Simulation summary

| crystal | space group | method | result |
|---|---|---|---|
| AlZr$_{4}$N$_{3}$ | P6$_{3}$/mmc, No. 194 | r2SCAN | absorption of a small sphere in water (400 to 700 nm) 20 μm²/μm³; absorption of a small sphere in water (700 to 1350 nm) 3.9 μm²/μm³ |
| Sr2Ca2Bi2O | I4/mmm | r2SCAN+rVV10 | mean Bader charge (Sr) 1.41 e; mean Bader charge (Ca) 1.40 e; mean Bader charge (Bi) -2.03 e; mean Bader charge (O) -1.56 e |